First-principles data

* Ag2FeSnS4 in Fmm2: PBEsol longest distance from Fe to its first shell of neighbours 2.249 Å
* orthorhombic PrFeSiGe in Amm2, -3% [001] uniaxial strain: PBEsol longest distance from Fe to its first shell of neighbours 2.318 Å, mean transverse strain 0.769 %
* orthorhombic Fe3Ni in Immm: PBEsol longest distance from Fe to its first shell of neighbours 2.884 Å
* monoclinic MnFe4 in C2/m, +1.2% (001) biaxial strain: PBEsol longest distance from Fe to its first shell of neighbours 2.472 Å, strain normal to the (001) plane -0.735 %
* orthorhombic Fe6Co2Pt3Ni in Amm2, +1.5% (100) biaxial strain: PBEsol longest distance from Fe to its first shell of neighbours 2.909 Å, strain normal to the (100) plane -2.010 %
* C4H16Cl4FeN2 in P21/c, at 0.5 GPa: r2SCAN+D3(BJ) longest distance from Fe to its first shell of neighbours 2.315 Å, change in volume -4.049 %
* monoclinic MnFe6 in C2/m, +2% [010] uniaxial strain: PBEsol (remark: not the ground state; doubtful) longest distance from Fe to its first shell of neighbours 2.460 Å, mean transverse strain -0.324 %
* triclinic C14H8Fe2N6O4S4 in P-1, under 2 GPa: HSE06+D3 longest distance from Fe to its first shell of neighbours 1.758 Å, change in volume -12.27 %